Calculated properties

Within rev-vdW-DF2, the band of the antisymmetric Si-N stretch of NH2 bonded to two Si (one mode per cell) at the reacting site before the step N-MoCl4* + NH3 → N-MoCl3(NH2)* + HCl (earlier: MoCl5 binds at N-H and loses Cl as HCl; one surface proton had also moved) on β-Si3N4(0001) with NH2 and NH coverages of 6.0 and 6.0 nm⁻² (cell area 1.5 nm²) is found to have a mean length of the bonds involved in the stretch of 1.841 Å.
Within HSE06, an As vacancy near the Al2O3/In-terminated InAs(001) interface (8.2 Å into the InAs from interface 2, the lower cation-terminated (001) face of InAs against Al2O3, at a site bonded to 4 In) (remark: one site in one model; one charge is only metastable; this method missed its lab check) is found to have a defect transition level above the valence band of InAs for charge +1 → 0, without lattice relaxation after the transition of 1.08 eV, a lattice relaxation energy following the vertical +1 → 0 transition of 0.34 eV, a defect transition level above the valence band of InAs for charge 0 → +1, without lattice relaxation after the transition of 0.34 eV, a lattice relaxation energy following the vertical 0 → +1 transition of 0.40 eV and a mass-weighted displacement ΔQ between charge states +1 and 0 of 9.0 amu^½ Å.
Within r2SCAN, V_N near the interface of coherently strained Al0.5Ga0.5N on GaN(0001) (1.6 Å into the GaN from interface 1, the Ga face, (0001), of GaN against Al0.5Ga0.5N, total charge +2, reaction: H in the N vacancy → the vacancy + H on a nearby anion) (remark: one path at one site in one model; not checked against measurements) is found to have an activation barrier in the forward direction of 2.28 eV, a back-reaction barrier, E_b,rev of 0.90 eV and a reaction energy, ΔE of 1.38 eV.
a freestanding (110)-oriented Hf0.5Zr0.5O2 thin film 8 cation layers thick, cut from the ferroelectric orthorhombic Pca2_1 phase (polar c axis, alternating Hf and Zr planes, 1 O adsorbed as peroxide on each surface per 37 Å² cell) was studied in r2SCAN+rVV10 (remark: the same calculation in HSE06 missed its lab check; the k-mesh can miss a band edge), where its bulk-referenced ionization potential (average of the two surfaces) equals 7.40 eV.
Within HSE06, Be on Hf's site in monoclinic HfO2 in P21/c (charge -1, spin 1/2, about C1 symmetry, nucleus: Hf with 7 O at 2.02 to 2.34 Å, 2.11 Å from the atom with the most spin) (remark: this charge is never the stable one) is found to have a Voronoi spin population of the atom of -0.014 electrons, a l = 0 projected spin population in the atom's PAW sphere of -0.001 electrons and a d-orbital spin population in the atom's PAW sphere of -0.014 electrons.
the transition state of the gas-phase protolysis Pt(MeCp)(CH3)(NH2)2 + NH3 → Pt(MeCp)(NH2)3 + CH4 (on the singlet potential energy surface) was studied in ωB97X-D3(BJ), where its distance between the H and C atoms of the bond being made equals 1.38 Å and its Mayer bond order of the forming H-C bond equals 0.50.
Within rev-vdW-DF2, the reaction Ta(CH2)* → Ta* + CH2* on N-terminated ε-TaN(10-11) is found to have a transition-state Ta–C bond length for the bond being broken of 3.28 Å, a ν_imag of the transition state (magnitude, slab frozen) of 57 cm-1, a Q_ads^TS (Bader, net) of 0.12 e and a zero-point energy contribution to the forward activation barrier of 0.01 eV.
Within r2SCAN+rVV10//rev-vdW-DF2, the reaction AlH(CH3)2* → AlH(CH3)* + CH3* on Al/Rh-terminated RhAl(110) precovered with 3.0 CH2CHCH2 per nm² (surface cell area 1.01 nm²) (remark: the same calculation in rev-vdW-DF2 missed its lab check on clean surfaces' barriers; the saddle has no imaginary mode on a rigid slab; the clean surface's value is doubtful) is found to have an E_TS(covered) − E_TS(clean), both relative to the gas phase of 0.78 eV.
TeO(OH)2(H2O) + C6H6O2 = Te(C6H4O2)(OH)2 + 2 H2O (aqueous) (ligand, in any protonation state: catecholate) was studied in PBE0-D3(BJ)/SMD//B3LYP-D4 with no outer waters (remark: not checked against measurements, and ωB97M-V/SMD's mean absolute error on binding constants is 9.3 log units), where its decadic logarithm of K_eq at 25 °C equals 4.9.
A complex of Si on the B site and an interstitial H atom in hexagonal boron nitride (at the measured lattice, charge +1, spin 1/2, about Cs symmetry, nucleus: N with 3 B at 1.44 to 1.45 Å, 3.63 Å from the atom with the most spin, mean of 2 alike) was studied in DD-PBE0 on HSE06 geometries (remark: this charge is never the stable one), where its ¹⁴N Fermi contact hyperfine constant equals 2.23 MHz, its ¹⁴N anisotropic hyperfine constant b (A∥ = a + 2b) equals 0.50 MHz, its ¹⁴N nuclear quadrupole coupling constant equals -0.05 MHz and its Voronoi spin population of the atom equals 0.011 electrons.
Li on Ga's site next to Zn on Ga's site in wurtzite GaN in P63mc (net spin 2 μB at charge +1 and 1 μB at charge 0) was studied in HSE06 (remark: such energies were too low in their lab check), where its E_em for electron capture at q = +1 (vertical, if radiative) equals 1.60 eV and its vertical photoionization energy for hole emission from charge state +1 equals 1.61 eV.
Be on Al's site next to Ge on Al's site in wurtzite AlN in P63mc (charge +1, C1 symmetry, atom: the defect's Be, with 3 N as neighbours) was studied in r2SCAN, where its Einstein frequency along the stiffest axis (all other atoms fixed) equals 672 cm-1, its Einstein wavenumber along the intermediate principal axis (all other atoms fixed) equals 601 cm-1 and its lowest vibrational wavenumber from the single-atom partial Hessian (all other atoms frozen) equals 444 cm-1.
Within ωB97X-D3(BJ), the gas-phase protolysis Sc(Me-amd)Cp2 + CH3OH → Sc(CH3O)Cp2 + HMe-amd (HMe-amd: N,N'-dimethylacetamidine, Me-amd: N,N'-dimethylacetamidinate) is found to have a length of the reacting Sc–N bond in the first reactant of 2.18 Å, a MBO(Sc–N) for the reacting bond in the first reactant of 1.16, a Sc partial charge in the first reactant (Hirshfeld scheme) of 0.42 e, a length of the reacting H–O bond in the second reactant of 0.96 Å and a Mayer bond order of the second reactant's reacting hydrogen–oxygen bond of 0.98.
AlH(CH3)2(a) → AlH(CH3)(a) + CH3(a) on Al-terminated Al3Ta(110) with 8.6 adsorbed CH3 per nm² (surface cell area 1.4 nm²) was studied in rev-vdW-DF2 (remark: this method missed its lab check on clean surfaces' barriers; an adsorbed state may be short-lived; the layer has a lower arrangement that the search missed; the surface itself rearranges; the layer rearranges into a higher form than its reference, and a lower one may exist; only an estimate, as no saddle converged; a reactant or product has no intact minimum), where its activation energy from the adsorbed reactant equals 0.57 eV.
Ir(C2H4)2(acac) adsorbed on Ir(211) precovered with 7.7 CO per nm² (1.82 nm² cell, acac: acetylacetonate) was studied in RPBE//rev-vdW-DF2 (remark: the same calculation in rev-vdW-DF2 missed its lab check on clean surfaces; it may split as it lands), where its E_ads − E_ads(clean surface), positive if weaker equals 3.41 eV.
(0001)-oriented wurtzite AlN between shorted (110)-oriented tungsten electrodes (8 cation planes thick, bcc W strained to fit the film, abrupt single-domain model, polarized from bottom to top, with one N vacancy in the layer of cation plane 7 from the bottom, one per 42 Å², neutral cell, planes counted from the interface that the polarization points away from) was studied in r2SCAN+rVV10 (remark: not checked against measurements), where its cation–anion polar displacement along the film normal in cation plane 8 equals 0.71 Å.
An interstitial Ge atom in dipalladium silicide (Pd2Si) in P-62m was studied in RPBE on r2SCAN geometries (remark: not checked against measurements), where its Ge defect formation energy (reference: elemental bulk Ge) equals 0.23 eV.
Within RPBE ΔSCF on r2SCAN+rVV10 geometries, a Si atom (in ClH2Si; bonded to 2 H and Cl, and to N of the surface) of the adsorbed product of the step N-H* + SiH2Cl2 → N-SiH2Cl* + HCl on TiN(111), with a full layer of NH in the places of the next N (coverage 1.08 per nm²) (remark: not checked against measurements; an idealized termination; the product may have lower forms) is found to have a work-function-corrected Si 2p3/2 BE shift (adsorbate-free surface Φ added) relative to Si coordinated by 2 H and 2 Cl in gas-phase SiH2Cl2 of -4.76 eV.
Within HSE06, a complex of W on the In site and a vacancy on the Zn sublattice in indium gallium zinc oxide (InGaZnO4) in P2/m (Ga and Zn ordered in rows, charge 0, spin 1/2, on the In site with 6 O at a mean 2.19 Å, about C1 symmetry, nucleus: Zn with 5 O at 1.96 to 2.18 Å, 3.19 Å from the atom with the most spin) (remark: sensitive to the k-mesh) is found to have a C_Q(⁶⁷Zn) of 15.5 MHz, an asymmetry parameter η of 0.74, a Voronoi spin population of the atom of 0.007 electrons, a l = 0 projected spin population in the atom's PAW sphere of 0.005 electrons and a N_p↑ − N_p↓ in the atom's PAW sphere of 0.001 electrons.
gaseous Al(Me-amd) (name: (N,N'-dimethylacetamidinato)aluminium) was studied in G0W0@ωB97X-D3(BJ)//ωB97X-D3(BJ), where its vertical ionization energy from occupied level 1 (counted from the HOMO, degenerate levels as one) equals 7.0 eV.
Within r2SCAN, Al on Ti's site next to interstitial H in rutile TiO2 in P42/mnm (charge 0, C1 symmetry, local vibrational mode: the 2nd highest of 2, a bend or wag of H across its bond to O) (remark: the perfect host has unstable modes in r2SCAN) is found to have a mode frequency (harmonic) of 1067 cm-1 and a harmonic LVM frequency with one ¹⁶O located 0.98 Å from the defect H replaced by ¹⁸O of 1065 cm-1.
Within transition-state theory with Eckart tunneling on PBE0-D3(BJ)//ωB97X-D3(BJ), the vapor-phase conversion of SiH2Cl2 and CF3 into SiHCl2 and CHF3 by an abstraction mechanism is found to have a log10 rate constant (cm3 molecule-1 s-1, 200 °C, high-P limit) of -14.3.
Within r2SCAN+rVV10, the reaction Zn(CH3)2(g) → ZnCH3* + CH3* (dissociative adsorption; ZnCH3 goes to the P atom and CH3 to the In atom) at two bonded surface atoms (bare In and bare P) on bare InP(111)A-(2×2) (1.80 nm² surface cell) (remark: this method missed its lab check on barriers) is found to have an activation barrier from the adsorbed state of 0.04 eV, a transition-state energy relative to the separated reactants of -0.51 eV, a reverse barrier height E_b,rev of 1.37 eV and a maximum uphill energy along the reaction pathway, from any state to any later one of 0.04 eV.
the reaction N2* → 2 N* on Si-terminated tetragonal WSi2(112) precovered with 14.5 Si per nm² (surface cell area 1.24 nm²) was studied in harmonic transition-state theory on RPBE//rev-vdW-DF2 (remark: the barrier may be far too high, as the path may not begin at the reactant's lowest pose; the search may have missed a lower arrangement of the layer), where its log10 of the backward rate constant in site⁻¹ s⁻¹ at 300 °C and unit coverages equals -22.0 and its common logarithm of the reaction probability per molecule striking the surface from the gas at 300 °C equals -16.8.
An O atom (in C4H13N2OSn; bonded to H and Sn, and to Ga of the surface) of the adsorbed product of the step O-Sn(NMe2)3* + H2O → O-Sn(NMe2)2(OH)* + HNMe2 (earlier: Sn(NMe2)4 binds at O-H and loses NMe2 as HNMe2) on β-phase Ga2O3 (010) facet with a hydroxyl layer of 5.8 terminally bound and 5.8 bridge-bonded OH per nm² (coverage 0.73 × 10¹⁴ cm⁻²) was studied in PBEsol ΔSCF on r2SCAN+rVV10 geometries (remark: not checked against measurements; the product may have lower forms), where its ΔE_B(O 1s) relative to O bound to 2 H in H2O(g) equals -3.24 eV.
Within r2SCAN, an In atom (bonded to 6 O; 3.94 Å from the defect) at interstitial H (charge -1; as H on metal; nearest metals Zn at 1.8 Å, Ga at 1.8 Å, Zn at 2.2 Å, Zn at 2.5 Å and Zn at 2.7 Å) in amorphous In-Ga-Zn-O (In:Ga:Zn = 1:1:4) (remark: such values missed their lab check, which had only other elements; a learned potential made the glass; usually not the lowest form at this charge) is found to have a nuclear quadrupole interaction constant C_Q(¹¹⁵In) of -174 MHz and an electric field gradient asymmetry parameter of 0.43.
the reaction SiH3CH3* → CH3* + SiH3* on Si-terminated NbSi2(10-12) precovered with 16.9 Nb per nm² (1.53 nm² cell) was studied in harmonic transition-state theory on rev-vdW-DF2 (remark: this method missed its lab check on clean surfaces' barriers; the surface itself rearranges; the layer rearranges into a lower form than its reference; an adsorbed state may be short-lived; the layer is metastable; only an estimate, as no saddle converged; may be too fast, as any rise to the separated fragments isn't counted), where its log10 of the backward rate constant in site⁻¹ s⁻¹ at 300 °C and unit coverages equals 5.1.
Within r2SCAN, Ge on Ti's site in amorphous TiSi (mean over sites) (remark: a learned potential made the glass) is found to have an atoms-in-molecules (AIM) charge on Ge of -0.52 e, a V_Bader(Ge) of 18.7 Å3, a magnetic moment per Ge atom of 0 μB and a shortest interatomic distance from Ge of 2.54 Å.
The ligand transfer F* + AlCl3 → Cl* + AlFCl2, which hands Cl to a top Al atom (originally bonded to 4 F and 2 O) on amorphous AlOF (1.39 nm² cell) was studied in HSE06-D3(BJ)//r2SCAN+rVV10 (remark: not checked against measurements; one site of one small amorphous model; the starting site has a lower form), where its energy of adsorption before the reaction step (negative if bound) equals -1.80 eV, its ΔE_r from isolated reactants to desorbed products equals 0.04 eV, its energy change from the separated reactants to the products as adsorbed, desorption not included equals -1.65 eV and its E_des(product) equals 1.69 eV.
An added Rh atom in cobalt disilicide (CoSi2) in Fm-3m (Co-site kick-out, with the displaced Co kept in the cell) was studied in r2SCAN, where its partial charge on rhodium from Bader analysis equals -1.69 e, its μ(Rh) equals 0 μB, its V_rel equals 9.5 Å3, its nearest Rh–Si separation equals 2.41 Å and its nearest Rh–Co separation equals 2.62 Å.
Within transition-state theory on PBEsol, a single adatom of Ir at a step of type A (square microfacet) on Pt(111) (remark: the same calculation in r2SCAN+rVV10 missed its lab check on barriers; functionals disagree on its spin) is found to have a step-edge diffusion hop rate per path along the lower side of the step at 25 °C of 5.5e-07 s⁻¹, a step-edge diffusion hop rate per path along the lower side of the step at 100 °C of 0.0033 s⁻¹, a step-edge diffusion hop rate per path along the lower side of the step at 250 °C of 67 s⁻¹ and a step-edge diffusion hop rate per path along the lower side of the step at 400 °C of 16000 s⁻¹.
dissociation of adsorbed cyclo[C(CH2CH3)CH2CH2CH2CH] into cyclo[C(CH2CH3)CH2CH2CHCH]* and H* on Rh(100) was studied in r2SCAN+rVV10//rev-vdW-DF2 (remark: not checked against measurements), where its Δ_rE for separately adsorbed species equals -0.45 eV.